Simulation summary

When an In atom (neighbours O at 2.07, 2.13, 2.17, 2.19 and 2.22 Å; nearest metal Zn at 3.06 Å; 4.19 Å from the defect) at an O vacancy (charge +1; the missing O was bonded to 1 In and 3 Zn; nearest metals Zn at 2.0 Å, In at 2.1 Å, Zn at 2.2 Å, Zn at 2.5 Å and Zn at 3.4 Å) in amorphous InGaZnO4 is calculated with HSE06 on r²SCAN geometries (remark: not checked against measurements; a learned potential made the glass; it may ionize in a larger cell; this method's Ga and In couplings were 30 to 70% too small in two measured radicals; the isotropic part lacks core polarization; this form is never the stable one in HSE06), the isotropic ¹¹⁵In hyperfine coupling is 121 MHz, the principal ¹¹⁵In hyperfine value (smallest in size) is 120 MHz, the principal ¹¹⁵In hyperfine value (middle in size) is 120 MHz and the principal ¹¹⁵In hyperfine value (largest in size) is 123 MHz.